(11-20) trigonal CoLaPoO6 surface (space group #149), slab thickness = 5.2 Å; PBEsol+SOC; surface energy γ 0.65 J m⁻²
Mg4In3 (space group Immm), (110) surface, 7.8 Å film; PBEsol; surface energy γ 0.55 J m⁻²
(110) cubic MoV2Ti surface (space group #225), slab thickness = 6.5 Å; LDA (remark: doubtful: it includes the strain energy of another functional's geometry); surface energy γ 2.74 J m⁻²
(010) monoclinic Zn3HgSSe3 surface (space group #8), slab thickness = 10.0 Å; r2SCAN; surface energy γ 0.35 J m⁻²
(11-20) trigonal AlIn2N3 surface (space group #164), slab thickness = 9.4 Å; LDA (remark: doubtful: it includes the strain energy of another functional's geometry); surface energy γ 1.80 J m⁻²
MgYAlGe2 (space group P3m1), (11-20) surface, 4.2 Å film; PET-OMat-S (machine-learned potential); surface energy γ 0.83 J m⁻²
(11-20) rhombohedral SnPb4SSe4 surface (space group #160), slab thickness = 6.4 Å; revTPSS (remark: doubtful: it includes the strain energy of another functional's geometry); surface energy γ 0.45 J m⁻²
(010) monoclinic SnCdAsSb surface (space group #9), slab thickness = 13.4 Å; PBEsol; surface energy γ 0.48 J m⁻²
(100) tetragonal In2Pd surface (space group #140), slab thickness = 13.1 Å; MACE-MPA-0 (machine-learned potential); surface energy γ 0.76 J m⁻²
V3B4 (space group Immm), (010) surface, 6.0 Å film; HSE06 (remark: doubtful: it includes the strain energy of another functional's geometry); surface energy γ 4.09 J m⁻²
(100) tetragonal MnSrSb2 surface (space group #129), slab thickness = 4.4 Å; BLYP (remark: not the ground state; doubtful: it includes the strain energy of another functional's geometry); surface energy γ 0.33 J m⁻²
(001) orthorhombic Mo6Ta5Zr surface (space group #71), slab thickness = 6.8 Å; EAM (force field); surface energy γ 2.21 J m⁻²